Cu [Fm-3m], Co-N pair (Co on Cu's site and interstitial N), 108-site supercell, 4.03 Å apart, sharing 1 host neighbour, N beside 6 Cu / RPBE on rescaled r2SCAN geometries (remark: not checked against measurements) / binding energy (positive if they attract) 0.019 eV
Ti2N [P42/mnm], migration of the boron interstitial, in the fastest direction, along [001] / r2SCAN+rVV10 + harmonic transition-state theory on rescaled r2SCAN geometries and vibrations (remark: not checked against measurements; one saddle of the network is mostly a move of host atoms, with an assumed prefactor) / log10 of the diffusivity in m²/s (100 °C) -13.8 / log10 of the diffusivity in m²/s (400 °C) -10.9 / log10 of the diffusivity in m²/s (800 °C) -9.5 / activation energy of diffusion (Arrhenius slope at 400 °C) 0.48 eV / log10 of the diffusion prefactor D0 in m²/s (400 °C) -7.3
Si dangling bond bonded to two Si atoms and one Ge atom near the SiO2/strained Si0.75Ge0.25(110) interface, Si0.75Ge0.25 at the in-plane lattice constant of Si, 0.8 Å into the Si0.75Ge0.25 from interface 2, total charge 0, reaction: Si• + HF → Si-F + H / r²SCAN (remark: one path at one site in one model; the released atom ends up bonded, not free; not checked against measurements) / energy of the initial state relative to the neutral dangling bond alone and HF in the gas -0.09 eV / energy of the transition state relative to the neutral dangling bond alone and HF in the gas 1.24 eV / energy of the final state relative to the neutral dangling bond alone and HF in the gas -0.07 eV
polar Pca2₁ phase of HfO2 with 3.12 cat.% Sr and 3.12 cat.% Mo, stress-free, one quasi-random Hf30SrMoO64 cell, uniform polarization reversal with oxygen crossing the cation planes, through Pbcm / r²SCAN (remark: the same calculation in r2SCAN+rVV10 missed its lab check; real films switch at far lower fields) / intrinsic coercive field from the path's steepest slope (forward) 18.8 MV/cm / intrinsic coercive field from the path's steepest slope (backward) 20.1 MV/cm
V_Si near the Si4O5N2/Si(001) interface, 1.0 Å into the Si from interface 1, at a site bonded to 1 O + 3 Si / r²SCAN (remark: one site in one model; one charge is only metastable; its rebonding leaves an atom further out short of a bond; the same calculation in HSE06 missed its lab check) / transition level above valence band of Si (+2/+1) -0.28 eV
P-4m2 InAlP2 doped with 1.4×10²¹ cm⁻³ C (12.5% of the Al sites), ordered alloy, periodic array of neutral dopants, at the undoped r2SCAN lattice, site symmetry m, no spin-orbit coupling / TASK on r2SCAN geometries (remark: not checked against measurements; another form is close in energy, and other methods may prefer it; the valence band edge is ill-defined) / calculated mean energy of the lowest majority-spin impurity band in the gap (above the valence band edge) 0.63 eV / calculated bottom of the lowest majority-spin impurity band in the gap (above the valence band edge) 0.49 eV / calculated top of the lowest majority-spin impurity band in the gap (above the valence band edge) 0.74 eV / filling of the lowest majority-spin impurity band in the gap 100 % / share on C of the lowest majority-spin impurity band in the gap 30 % / share on C's neighbors of the lowest majority-spin impurity band in the gap 28 %
Ir [Fm-3m], randomly placed Ag atoms on Ir sites, 12.0 per 100 lattice sites / GGA-PBEsol / shortest distance from Ag to the nearest Ag 2.68 Å / shortest distance from Ag to the nearest Ir 2.68 Å / shortest distance from Ir to the nearest Ir 2.60 Å
Si-doped BAs (F-43m, 6.25% of B sites substituted, 2.3×10²¹ cm⁻³), periodic array of neutral dopants, at the undoped r2SCAN lattice, no spin-orbit coupling / r²SCAN (remark: the same calculation in HSE06 missed its lab check) / optical effective mass of the electrons 0.407 m_e / unscreened plasma energy 2.78 eV
β-Si3N4 [P63/m], C on Si's site next to Ti on Si's site, charge -1, spin 1/2, about Cs symmetry, nucleus: Si with 4 N at 1.73 to 1.74 Å, 4.74 Å from the atom with the most spin / DD-PBE0 on HSE06 geometries (remark: the isotropic part lacks core polarization) / isotropic ²⁹Si hyperfine coupling a -3.76 MHz / axial ²⁹Si hyperfine coupling b (A∥ = a + 2b) -0.35 MHz
Al [Fm-3m], Mn-Ti pair (Mn on Al's site and Ti on Al's site), 108-site supercell, 2.89 Å apart, on lattice sites 2.82 Å apart, sharing 4 host neighbours, antiparallel moments / PBEsol on rescaled r2SCAN geometries (remark: the same calculation in r2SCAN missed its lab check on indium's pairs in Cu and Ag) / binding energy (positive if they attract) -0.088 eV
Langmuir–Hinshelwood step Co(tmeda)Cl2* + SiH3* → Co(tmeda)Cl* + SiH3Cl* on Si-terminated CoSi2(111), tmeda: tetramethylethylenediamine / rev-vdW-DF2 (remark: this method missed its lab check; only an estimate, as no saddle converged) / activation barrier from the separately adsorbed reactants 0.38 eV
HF2⁻-mediated Si–O bond scission in the SiO2 model cluster SiF3-OSiH3 in water, 2 further explicit waters, etchant at 1 mol/L, an alternative to the lowest path found, associative path / r2SCAN-D4/SMD//B3LYP-D4 (remark: this method missed its lab check; rough, as a constrained structure stands in for a saddle) / Gibbs energy barrier at 25 °C (largest rise from the reactants or any minimum reached first) 27.4 kJ/mol